TiSi<sub>2</sub> (titanium disilicide) (space group Fddd, orthorhombic), In diffusing by the vacancy mechanism, on Si's site, paired with a vacancy of Si, axes a < b < c, rich limits set by the pure elements or spontaneous vacancies, ignoring other compounds by optB86b-vdW on r2SCAN geometries (remark: the same calculation in r2SCAN missed its lab check; diffusion in real samples may be far faster) -> diffusion activation energy at the equilibrium vacancy concentration under Ti-rich conditions 2.13 eV, diffusion activation energy at the equilibrium vacancy concentration under Si-rich conditions 2.96 eV
NiAl (space group Pm-3m), Mn migration by the vacancy mechanism, on Al's site, paired with a vacancy of Al, rich limits set by the pure elements or spontaneous vacancies, ignoring other compounds by RPBE on r2SCAN geometries (remark: the same calculation in r2SCAN missed its lab check; diffusion in real samples may be far faster) -> diffusion activation energy at the equilibrium vacancy concentration under Ni-rich conditions 2.69 eV, diffusion activation energy at the equilibrium vacancy concentration under Al-rich conditions 3.73 eV
Ti<sub>2</sub>CN (space group I4<sub>1</sub>/amd, tetragonal), diffusion of Ti-site Cu via Ti vacancies, an ordered alloy by optB86b-vdW on r2SCAN geometries (remark: the same calculation in r2SCAN missed its lab check; diffusion in real samples may be far faster) -> activation energy of diffusion with equilibrium vacancies, referenced to bulk Ti 9.27 eV
Al3Sc (space group Pm-3m), Ir migration by the vacancy mechanism, on Al's site, paired with a vacancy of Al, rich limits set by the pure elements or spontaneous vacancies, ignoring other compounds by r2SCAN (remark: this method missed its lab check; diffusion in real samples may be far faster) -> diffusion activation energy at the equilibrium vacancy concentration under Al-rich conditions 3.51 eV, diffusion activation energy at the equilibrium vacancy concentration under Sc-rich conditions 2.85 eV
HfN (hafnium mononitride) (space group Fm-3m, cubic), Al diffusing by the vacancy mechanism, on N's site, paired with a vacancy of N, rich limits set by the pure elements or spontaneous vacancies, ignoring other compounds by PBEsol on r2SCAN geometries (remark: the same calculation in r2SCAN missed its lab check; diffusion in real samples may be far faster) -> diffusion activation energy at the equilibrium vacancy concentration under Hf-rich conditions 2.57 eV, diffusion activation energy at the equilibrium vacancy concentration under N-rich conditions 4.47 eV
TiN (titanium mononitride) (space group Fm-3m, cubic), Mn diffusing by the vacancy mechanism, on N's site, paired with a vacancy of N, rich limits set by the pure elements or spontaneous vacancies, ignoring other compounds by r2SCAN (remark: this method missed its lab check; diffusion in real samples may be far faster) -> diffusion activation energy at the equilibrium vacancy concentration under Ti-rich conditions 2.31 eV, diffusion activation energy at the equilibrium vacancy concentration under N-rich conditions 4.53 eV
Ta<sub>2</sub>C (ditantalum carbide) (space group P-3m1, trigonal), Al diffusing by the vacancy mechanism, on Ta's site, paired with a vacancy of Ta, rich limits set by the pure elements or spontaneous vacancies, ignoring other compounds by PBEsol on r2SCAN geometries (remark: the same calculation in r2SCAN missed its lab check; diffusion in real samples may be far faster) -> diffusion activation energy at the equilibrium vacancy concentration under Ta-rich conditions 8.52 eV, diffusion activation energy at the equilibrium vacancy concentration under C-rich conditions 7.52 eV
WC (tungsten monocarbide) (space group P-6m2, hexagonal), W vacancy hopping, self-diffusion, rich limits set by the pure elements or spontaneous vacancies, ignoring other compounds by RPBE on r2SCAN geometries (remark: the same calculation in r2SCAN missed its lab check; diffusion in real samples may be far faster) -> diffusion activation energy at the equilibrium vacancy concentration under W-rich conditions 9.92 eV, diffusion activation energy at the equilibrium vacancy concentration under C-rich conditions 9.52 eV
WSi<sub>2</sub> (tungsten silicide) (space group I4/mmm, tetragonal), Pt diffusing by the vacancy mechanism, on W's site, paired with a vacancy of W, rich limits set by the pure elements or spontaneous vacancies, ignoring other compounds by optB86b-vdW on r2SCAN geometries (remark: the same calculation in r2SCAN missed its lab check; may not be converged with the cell's size; an upper bound; diffusion in real samples may be far faster) -> diffusion activation energy at the equilibrium vacancy concentration under W-rich conditions 8.81 eV, diffusion activation energy at the equilibrium vacancy concentration under Si-rich conditions 7.89 eV
Ti<sub>2</sub>AlC (space group P6<sub>3</sub>/mmc, hexagonal), Si diffusing by the vacancy mechanism, on Al's site, paired with a vacancy of Al by RPBE on r2SCAN geometries (remark: the same calculation in r2SCAN missed its lab check; diffusion in real samples may be far faster) -> activation energy of diffusion with equilibrium vacancies, referenced to bulk Al 3.52 eV
MoC (molybdenum monocarbide) (space group P-6m2, hexagonal), Cu diffusing by the vacancy mechanism, on C's site, paired with a vacancy of C, rich limits set by the pure elements or spontaneous vacancies, ignoring other compounds by RPBE on r2SCAN geometries (remark: the same calculation in r2SCAN missed its lab check; diffusion in real samples may be far faster) -> diffusion activation energy at the equilibrium vacancy concentration under Mo-rich conditions 2.93 eV, diffusion activation energy at the equilibrium vacancy concentration under C-rich conditions 3.30 eV
TiAl<sub>3</sub> (titanium trialuminide) (space group I4/mmm, tetragonal), Ga diffusing by the vacancy mechanism, on Al's site, paired with a vacancy of Al, rich limits set by the pure elements or spontaneous vacancies, ignoring other compounds by PBEsol on r2SCAN geometries (remark: the same calculation in r2SCAN missed its lab check; an upper bound; diffusion in real samples may be far faster) -> diffusion activation energy at the equilibrium vacancy concentration under Ti-rich conditions 2.81 eV, diffusion activation energy at the equilibrium vacancy concentration under Al-rich conditions 3.35 eV
CuAl<sub>2</sub> (copper dialuminide) (space group I4/mcm, tetragonal), Al vacancy hopping, self-diffusion, rich limits set by the pure elements or spontaneous vacancies, ignoring other compounds by r2SCAN (remark: this method missed its lab check; diffusion in real samples may be far faster) -> diffusion activation energy at the equilibrium vacancy concentration under Cu-rich conditions 1.64 eV, diffusion activation energy at the equilibrium vacancy concentration under Al-rich conditions 1.88 eV
Nb<sub>2</sub>N (niobium subnitride) (space group P-31m, trigonal), Cu diffusing by the vacancy mechanism, on Nb's site, paired with a vacancy of Nb, rich limits set by the pure elements or spontaneous vacancies, ignoring other compounds by r2SCAN (remark: this method missed its lab check; diffusion in real samples may be far faster) -> diffusion activation energy at the equilibrium vacancy concentration under Nb-rich conditions 5.59 eV, diffusion activation energy at the equilibrium vacancy concentration under N-rich conditions 4.01 eV
RuAl (ruthenium monoaluminide) (space group Pm-3m, cubic), Si diffusing by the vacancy mechanism, on Al's site, paired with a vacancy of Al, rich limits set by the pure elements or spontaneous vacancies, ignoring other compounds by r2SCAN (remark: this method missed its lab check; a structure wasn't relaxed in its final electronic state; an upper bound; the vacancy wasn't relaxed in its final electronic state; diffusion in real samples may be far faster) -> diffusion activation energy at the equilibrium vacancy concentration under Ru-rich conditions 5.61 eV, diffusion activation energy at the equilibrium vacancy concentration under Al-rich conditions 7.03 eV
TiAlN<sub>2</sub> (space group I4<sub>1</sub>/amd, tetragonal), diffusion of N-site Mn via N vacancies, an ordered alloy by PBEsol on r2SCAN geometries (remark: the same calculation in r2SCAN missed its lab check; a lower path may be missing; diffusion in real samples may be far faster) -> diffusion activation energy at the equilibrium vacancy concentration, N<sub>2</sub> reference 6.17 eV
Rh (metallic rhodium) (space group Fm-3m, cubic), W diffusing by the vacancy mechanism, on Rh's site, paired with a vacancy of Rh by optB86b-vdW on r2SCAN geometries (remark: the same calculation in r2SCAN missed its lab check on differences between solutes) -> diffusion activation energy at the equilibrium vacancy concentration 4.29 eV, activation energy of diffusion at a fixed vacancy concentration 2.24 eV
MoSi<sub>2</sub> (moly disilicide) (space group I4/mmm, tetragonal), Ti diffusing by the vacancy mechanism, on Mo's site, paired with a vacancy of Mo, rich limits set by the pure elements or spontaneous vacancies, ignoring other compounds by PBEsol on r2SCAN geometries (remark: the same calculation in r2SCAN missed its lab check; may not be converged with the cell's size; a structure wasn't relaxed in its final electronic state; an upper bound; diffusion in real samples may be far faster) -> diffusion activation energy at the equilibrium vacancy concentration under Mo-rich conditions 9.84 eV, diffusion activation energy at the equilibrium vacancy concentration under Si-rich conditions 8.03 eV
RuTi (space group Pm-3m, cubic), Cu diffusing by the vacancy mechanism, on Ti's site, paired with a vacancy of Ti, rich limits set by the pure elements or spontaneous vacancies, ignoring other compounds by optB86b-vdW on r2SCAN geometries (remark: the same calculation in r2SCAN missed its lab check; may not be converged with the cell's size; an upper bound; diffusion in real samples may be far faster) -> diffusion activation energy at the equilibrium vacancy concentration under Ru-rich conditions 5.01 eV, diffusion activation energy at the equilibrium vacancy concentration under Ti-rich conditions 6.54 eV
NiSi (nickel monosilicide) (space group Pnma, orthorhombic), Ag diffusing by the vacancy mechanism, on Ni's site, paired with a vacancy of Ni, axes b < a < c, rich limits set by the pure elements or spontaneous vacancies, ignoring other compounds by optB86b-vdW on r2SCAN geometries (remark: the same calculation in r2SCAN missed its lab check; an upper bound; diffusion in real samples may be far faster) -> diffusion activation energy at the equilibrium vacancy concentration under Ni-rich conditions 4.27 eV, diffusion activation energy at the equilibrium vacancy concentration under Si-rich conditions 3.29 eV
Ta<sub>2</sub>N (tantalum heminitride) (space group P-31m, trigonal), Li diffusing by the vacancy mechanism, on Ta's site, paired with a vacancy of Ta, rich limits set by the pure elements or spontaneous vacancies, ignoring other compounds by RPBE on r2SCAN geometries (remark: the same calculation in r2SCAN missed its lab check; diffusion in real samples may be far faster) -> diffusion activation energy at the equilibrium vacancy concentration under Ta-rich conditions 5.43 eV, diffusion activation energy at the equilibrium vacancy concentration under N-rich conditions 4.26 eV
W<sub>2</sub>C (tungsten semicarbide) (space group P-31m, trigonal), Al diffusing by the vacancy mechanism, on W's site, paired with a vacancy of W, rich limits set by the pure elements or spontaneous vacancies, ignoring other compounds by r2SCAN (remark: this method missed its lab check; diffusion in real samples may be far faster) -> diffusion activation energy at the equilibrium vacancy concentration under W-rich conditions 4.08 eV, diffusion activation energy at the equilibrium vacancy concentration under C-rich conditions 4.04 eV
TiB<sub>2</sub> (titanium diboride) (space group P6/mmm, hexagonal), Mo diffusing by the vacancy mechanism, on Ti's site, paired with a vacancy of Ti, rich limits set by the pure elements or spontaneous vacancies, ignoring other compounds by RPBE on r2SCAN geometries (remark: the same calculation in r2SCAN missed its lab check; may not be converged with the cell's size; diffusion in real samples may be far faster) -> diffusion activation energy at the equilibrium vacancy concentration under Ti-rich conditions 11.42 eV, diffusion activation energy at the equilibrium vacancy concentration under B-rich conditions 8.32 eV
VN (space group P-6m2), Co migration by the vacancy mechanism, on N's site, paired with a vacancy of N, rich limits set by the pure elements or spontaneous vacancies, ignoring other compounds by RPBE on r2SCAN geometries (remark: the same calculation in r2SCAN missed its lab check; an upper bound; a lower path may be missing; diffusion in real samples may be far faster) -> diffusion activation energy at the equilibrium vacancy concentration under V-rich conditions 3.24 eV, diffusion activation energy at the equilibrium vacancy concentration under N-rich conditions 5.18 eV
Ti2AlN (space group P63/mmc), W migration by the vacancy mechanism, on Al's site, paired with a vacancy of Al by r2SCAN (remark: this method missed its lab check; diffusion in real samples may be far faster) -> activation energy of diffusion with equilibrium vacancies, referenced to bulk Al 4.46 eV
Nb (niobium metal) (space group Im-3m, cubic), Cu diffusing by the vacancy mechanism, on Nb's site, paired with a vacancy of Nb by r2SCAN (remark: this method missed its lab check on differences between solutes) -> diffusion activation energy at the equilibrium vacancy concentration 3.59 eV, activation energy of diffusion at a fixed vacancy concentration 0.80 eV
W (space group Im-3m), Al migration by the vacancy mechanism, on W's site, paired with a vacancy of W by optB86b-vdW on r2SCAN geometries (remark: the same calculation in r2SCAN missed its lab check on differences between solutes) -> diffusion activation energy at the equilibrium vacancy concentration 5.02 eV, activation energy of diffusion at a fixed vacancy concentration 1.75 eV
Ti<sub>3</sub>SiC<sub>2</sub> (titanium silicocarbide) (space group P6<sub>3</sub>/mmc, hexagonal), Si vacancy hopping, self-diffusion by PBEsol on r2SCAN geometries (remark: the same calculation in r2SCAN missed its lab check; diffusion in real samples may be far faster) -> activation energy of diffusion with equilibrium vacancies, referenced to bulk Si 3.24 eV
MoP (molybdenum monophosphide) (space group P-6m2, hexagonal), Cu diffusing by the vacancy mechanism, on Mo's site, paired with a vacancy of Mo, rich limits set by the pure elements or spontaneous vacancies, ignoring other compounds by optB86b-vdW on r2SCAN geometries (remark: the same calculation in r2SCAN missed its lab check; a structure wasn't relaxed in its final electronic state; a saddle isn't fully relaxed; diffusion in real samples may be far faster) -> diffusion activation energy at the equilibrium vacancy concentration under Mo-rich conditions 5.84 eV, diffusion activation energy at the equilibrium vacancy concentration under P-rich conditions 4.47 eV
Nb<sub>4</sub>N<sub>3</sub> (space group I4/mmm, tetragonal), Nb vacancy hopping, self-diffusion, rich limits set by the pure elements or spontaneous vacancies, ignoring other compounds by PBEsol on r2SCAN geometries (remark: the same calculation in r2SCAN missed its lab check; diffusion in real samples may be far faster) -> diffusion activation energy at the equilibrium vacancy concentration under Nb-rich conditions 5.35 eV, diffusion activation energy at the equilibrium vacancy concentration under N-rich conditions 3.31 eV
Ti<sub>2</sub>N (dititanium nitride) (space group P4<sub>2</sub>/mnm, tetragonal), Al diffusing by the vacancy mechanism, on Ti's site, paired with a vacancy of Ti, rich limits set by the pure elements or spontaneous vacancies, ignoring other compounds by optB86b-vdW on r2SCAN geometries (remark: the same calculation in r2SCAN missed its lab check; diffusion in real samples may be far faster) -> diffusion activation energy at the equilibrium vacancy concentration under Ti-rich conditions 5.94 eV, diffusion activation energy at the equilibrium vacancy concentration under N-rich conditions 3.76 eV
ZrN (zirconium mononitride) (space group Fm-3m, cubic), Si diffusing by the vacancy mechanism, on Zr's site, paired with a vacancy of Zr, rich limits set by the pure elements or spontaneous vacancies, ignoring other compounds by PBEsol on r2SCAN geometries (remark: the same calculation in r2SCAN missed its lab check; diffusion in real samples may be far faster) -> diffusion activation energy at the equilibrium vacancy concentration under Zr-rich conditions 6.79 eV, diffusion activation energy at the equilibrium vacancy concentration under N-rich conditions 3.81 eV